| Formula | Space group | Theory | N-type doping limit below the conduction-band bottom [eV] | P-type doping limit above the valence-band top [eV] |
|---|---|---|---|---|
| orthorhombic germanium monosulfide | Pnma, #62 | the study of doping limits (r2SCAN+rVV10, against HSE06's band edges) | 0.65 | -0.28 |